First-principles data

ωB97M-V/SMD//B3LYP-D4 gives the first intermediate in the aqueous cleavage of the Si-Sb bond of SiF3-SbH2 (a cluster model of antimony-doped silicon) by HF2⁻ (3 further explicit waters, etchant at 1 mol/L, associative path; at this point: adduct) a Si–Sb(leaving group) Wiberg bond index of 0.91, an IAO charge on the central Si atom of 1.67 e and an IAO charge on the leaving Sb of 0.09 e. ωB97M-V/SMD//B3LYP-D4 gives the intermediate in the aqueous oxidation of the Si-Sb bond of SiH2(OH)-SbH2 (a cluster model of antimony-doped silicon) by peracetic acid (3 further explicit waters, etchant at 1 mol/L, multistep oxidation; at this point: adduct) a Si–Sb(leaving group) Wiberg bond index of 0.85, an IAO charge on the central Si atom of 0.95 e and an IAO charge on the leaving Sb of 0.08 e.